Ga2Au2Sn in P3m1, #156; PET-MAD-S 1.6 (machine-learned potential) (remark: without LO-TO splitting); highest phonon wavenumber at q = 0 (without LO–TO splitting) 169 cm⁻¹
RhCoAl2 in Fm-3m, #225; rSCAN; E_form -0.8 eV per atom
CoNiPd4 in Amm2, #38, lattice parameters set to IrNiPd4 values; PBEsol+DMFT; largest paramagnetic-state d-shell local moment at long times 1.928 μB; largest instantaneous d-shell moment m_inst 2.031 μB
Co3CuAl4 in P3m1, #156; r2SCAN+rVV10; unit-cell parameter a 2.678 Å; length of lattice vector c 16.62 Å; D_calc 5.604 g/cm3; ⟨dNN⟩ 2.501 Å
RhAg3Cu4 in I4/mmm; PBEsol; elastic tensor component C33 159.9 GPa; elastic tensor component C44 96.82 GPa; VRH Poisson's ratio 0.377; vL (polycrystal) 4.513 km/s; polycrystalline transverse sound velocity 2.005 km/s; ΘD (elastic) 282.1 K
NaBiSn2O6 in Cmm2, #35; PBEsol (remark: doubtful); directionally averaged hole effective mass (harmonic mean) 1.749 mₑ
TcAgF6 in R-3, #148; RPA@r2SCAN; E_form -1.8 eV per atom
ZnPbSi4N2 in P-6m2, on the lattice of ZnPbGe4N2; r2SCAN+rVV10; mean density of states in a window of roughly ±0.2 eV centred on EF 0.283 states/eV per atom